DFT results

Crystal, Space group, System, Method, V/N [A^3/atom]
monoclinic IrAsS3, No. 9, -, r2SCAN+rVV10, 20
monoclinic Hf4PtSi5, No. 12, -, DFT-r2SCAN, 16
Fe3CrC2O4F12, Cm, -, r2SCAN+rVV10, 13
hexagonal ZnTi4N3, No. 194, -, DFT-r2SCAN, 11
rhombohedral Ni2SiTe4, No. 160, -, r2SCAN+rVV10, 22
triclinic Sr2Y2O5, No. 2, -, DFT-r2SCAN, 17
trigonal Au2InSn2Si3, No. 156, -, DFT-r2SCAN, 23
tetragonal Cs2AgAu, No. 141, -, DFT-r2SCAN, 51
MoNiIrSi2, P21/m, -, DFT-r2SCAN, 13
tetragonal RbLi(NO3)2, No. 122, -, DFT-r2SCAN, 15
rhombohedral Fe4Pd3Pt9, No. 160, -, DFT-r2SCAN, 15
Sr2ZnI6, C2/m, -, DFT-r2SCAN, 46
monoclinic RhRu2O6, No. 12, -, DFT-r2SCAN, 10
tetragonal BeGa2Te2, No. 141, -, r2SCAN+rVV10, 26
orthorhombic KCuMoO4(OH), No. 62, -, DFT-r2SCAN, 13
Cu3AgPO2, P-1, -, r2SCAN+rVV10, 13
orthorhombic Cu4GeO6, No. 21, -, r2SCAN+U+rVV10, 11
rhombohedral ScBe4C2N, No. 160, -, DFT-r2SCAN, 8
orthorhombic LaCu2Au4, No. 62, -, DFT-r2SCAN, 18
monoclinic SrMo2O5, No. 12, -, DFT-r2SCAN, 12
tetragonal Cu2GeO4, No. 132, -, r2SCAN+U, 12
BaNi2O2, I41/amd, -, DFT-r2SCAN, 16
Ag4HfTiO6, P1, no spin, DFT-r2SCAN, 14
orthorhombic YFe4Si2, No. 58, -, DFT-PBEsol, 13
Au2RuO5, Pmma, -, DFT-r2SCAN, 15
rhombohedral Cr2Mn2Al, No. 166, -, DFT-r2SCAN, 14
MnGeO4, Pmn21, -, DFT-r2SCAN, 9
GaAlO3, R32, -, r2SCANh, 9
Cu2Be2O5, C2, -, DFT-r2SCAN, 9
Mg3Mn2N4, Pmmn, -, DFT-r2SCAN, 10
InAlSe3, Cmc21, -, r2SCAN+rVV10, 26
tetragonal Mn3Nb2O10, No. 136, -, r2SCAN+U, 11